ZrWN (zirconium tungsten nitride) (space group P3m1) / PBE / ρ0λ within the basal plane: 13.84 10⁻¹⁶ Ω m² / bulk resistivity × MFP, c direction: 12.61 10⁻¹⁶ Ω m²